AcTlTe₂ [I4₁/amd] | r2SCAN+rVV10 | volume: 39 Å³ per atom